Calculated properties

r²SCAN gives trigonal RbMgInCl6 (P312, no. 149) a formation enthalpy of -1.88 eV per atom.

HSE predicts that cubic HfOsCoGa (F-43m, no. 216) has a formation enthalpy of -0.41 eV per atom.